First-principles data

crystal	symmetry	system	theory	remark	result
magnesium germanium nitride	Cm, No. 8	cobalt atom occupying a magnesium lattice site (Co(Mg)), 2a site at (0, 0, 0)	r2SCAN with HSE06 band edges	further charges may be stable	charge-state transition level (+/0) referenced to the VBM 0.96 eV; charge-state transition level (+/0) under the CBM 1.79 eV
Cd1 Cs1 Ho1 Te3	Cmcm, No. 63	zirconium atom occupying a holmium lattice site (Zr(Ho))	DFT-HSE06	4f levels left out	charge-state transition level (+/0) referenced to the VBM 1.14 eV; charge-state transition level (+/0) under the CBM 1.06 eV; charge-state transition level (0/-) referenced to the VBM 2.01 eV; charge-state transition level (0/-) under the CBM 0.19 eV
zinc oxalate	P2₁/c, No. 14	chlorine atom occupying an oxygen lattice site (Cl(O)), on the 4e position, fractional coordinates 0.2, 0.2, 0.82	DFT-HSE06	-	charge-state transition level (+/0) referenced to the VBM 3.17 eV; charge-state transition level (+/0) under the CBM 2.01 eV; charge-state transition level (0/-) referenced to the VBM 4.48 eV; charge-state transition level (0/-) under the CBM 0.70 eV
alpha-Bi2O2(SeO3)	Aem2	interstitial O	r2SCAN+rVV10 with HSE06 band edges	further charges may be stable	charge-state transition level (0/2-) referenced to the VBM 2.29 eV; charge-state transition level (0/2-) under the CBM 1.77 eV
zinc-blende ZnSe	F4̄3m, No. 216	tantalum atom occupying a zinc lattice site (Ta(Zn))	r2SCAN with HSE06 band edges	further charges may be stable	charge-state transition level (3+/2+) referenced to the VBM 0.47 eV; charge-state transition level (3+/2+) under the CBM 1.94 eV; charge-state transition level (2+/+) referenced to the VBM 0.86 eV; charge-state transition level (2+/+) under the CBM 1.56 eV
O7 Pb1 Ti3	P2₁/m, No. 11	missing oxygen atom (V(O)), on the 2e position, fractional coordinates 0.83, 0.25, 0.94	DFT-HSE06	further charges may be stable	charge-state transition level (2+/0) referenced to the VBM 2.64 eV; charge-state transition level (2+/0) under the CBM 0.67 eV
C-type scandium oxide	-	silicon atom occupying a scandium lattice site (Si(Sc))	DFT-r2SCAN	-	charge-state transition level (+/-) referenced to the VBM 4.31 eV
monoclinic zirconia	P2₁/c, No. 14	magnesium–lanthanum complex (Mg(Zr)–La(Zr))	DFT-HSE06	the host may rearrange around La_Zr–Mg_Zr(0); the host may rearrange around La_Zr–Mg_Zr(-1)	charge-state transition level (0/-) referenced to the VBM 0.95 eV; charge-state transition level (0/-) under the CBM 4.26 eV
4H-silicon carbide	P6₃mc, No. 186	ruthenium atom occupying a carbon lattice site (Ru(C)), 2a site at (0, 0, 0.19)	DD-RSH-CAM	-	charge-state transition level (-/2-) referenced to the VBM 3.10 eV; charge-state transition level (-/2-) under the CBM 0.26 eV
wurtzite BeO	P63mc	vacancy of Be next to a vacancy of O	DFT-r2SCAN	-	charge-state transition level (2+/+) referenced to the VBM 0.04 eV; charge-state transition level (+/0) referenced to the VBM 0.75 eV; charge-state transition level (0/-) referenced to the VBM 4.60 eV; charge-state transition level (-/2-) referenced to the VBM 5.13 eV
Al2 Ca2 O9 Sn2	Pbcn, No. 60	gallium atom occupying a tin lattice site (Ga(Sn))	r2SCAN with HSE06 band edges	-	charge-state transition level (0/-) referenced to the VBM 1.69 eV; charge-state transition level (0/-) under the CBM 3.15 eV
monoclinic hafnium oxide	-	silicon–nitrogen complex (Si(Hf)–N(O))	DFT-HSE06	N_O–Si_Hf(+4) has rearranged away from the named sites	charge-state transition level (4+/3+) referenced to the VBM 1.03 eV; charge-state transition level (4+/3+) under the CBM 4.65 eV
tetragonal lithium metaborate	-	zinc atom occupying a lithium lattice site (Zn(Li))	r2SCAN with HSE06 band edges	further charges may be stable	charge-state transition level (+/-) referenced to the VBM 7.01 eV; charge-state transition level (+/-) under the CBM 2.20 eV
ordered BeGe₀.₅Si₀.₅P₂	I4̄, No. 82	arsenic atom occupying a silicon lattice site (As(Si))	r2SCAN with HSE06 band edges	-	charge-state transition level (+/0) referenced to the VBM 1.41 eV; charge-state transition level (+/0) under the CBM 0.17 eV
Dy2 S4 Zn1	Pnma, No. 62	missing sulfur atom (V(S)), Wyckoff 8d, x = 0.17, y = 0.52, z = 0.25	DFT-HSE06	further charges may be stable; 4f levels left out	charge-state transition level (2+/0) referenced to the VBM 2.10 eV; charge-state transition level (2+/0) under the CBM 1.22 eV
cristobalite-type BAsO4	I-4	interstitial As	r2SCAN with HSE06 band edges	-	charge-state transition level (0/-) referenced to the VBM 4.54 eV; charge-state transition level (0/-) under the CBM 2.32 eV
Cu1 Ga1 O3 S1 Sr2	P4/nmm, No. 129	lithium atom occupying a strontium lattice site (Li(Sr)), 2c site (0.25, 0.25, 0.18)	DFT-HSE06	-	charge-state transition level (0/-) referenced to the VBM 0.10 eV; charge-state transition level (0/-) under the CBM 1.96 eV
ordered Ca₃BiAs₀.₅P₀.₅	P2₁/c, No. 14	praseodymium atom occupying a calcium lattice site (Pr(Ca)), on the 4e position, fractional coordinates 0.25, 0.69, 0.05	DFT-HSE06	further charges may be stable; 4f levels left out	charge-state transition level (+/0) referenced to the VBM 1.37 eV; charge-state transition level (+/0) under the CBM 0.00 eV
Na6CdCl8	Fm-3m	Cl vacancy, site 24e at 0.24 0 0	DD-RSH-CAM	-	charge-state transition level (+/0) referenced to the VBM 5.85 eV; charge-state transition level (+/0) under the CBM 2.25 eV; charge-state transition level (0/-) referenced to the VBM 5.87 eV; charge-state transition level (0/-) under the CBM 2.23 eV
SrAu2S2	I41/amd	Sr vacancy	r2SCAN+rVV10 with HSE06 band edges	further charges may be stable	charge-state transition level (0/-) referenced to the VBM 0.05 eV; charge-state transition level (0/-) under the CBM 2.37 eV; charge-state transition level (-/2-) referenced to the VBM 0.21 eV; charge-state transition level (-/2-) under the CBM 2.22 eV
C1 Cl2 N2 Sr2	C2/m, No. 12	missing strontium atom (V(Sr))	DFT-HSE06	-	charge-state transition level (0/2-) referenced to the VBM 1.68 eV; charge-state transition level (0/2-) under the CBM 3.79 eV
double perovskite lanthanum magnesium titanate	-	zirconium atom occupying a lanthanum lattice site (Zr(La))	r2SCAN with HSE06 band edges	further charges may be stable	charge-state transition level (+/0) referenced to the VBM 3.96 eV; charge-state transition level (+/0) under the CBM 0.98 eV
K3 Na2 P3 Sn1	Cmce, No. 64	phosphorus interstitial (Pᵢ)	r2SCAN+rVV10 with HSE06 band edges	-	charge-state transition level (2+/+) referenced to the VBM 0.15 eV; charge-state transition level (2+/+) under the CBM 1.68 eV; charge-state transition level (0/-) referenced to the VBM 1.50 eV; charge-state transition level (0/-) under the CBM 0.32 eV
Cu1 Hf1 In1 S4	Imma, No. 74	tin atom occupying an indium lattice site (Sn(In))	DD-RSH-CAM	further charges may be stable	charge-state transition level (+/-) referenced to the VBM 1.50 eV; charge-state transition level (+/-) under the CBM 0.15 eV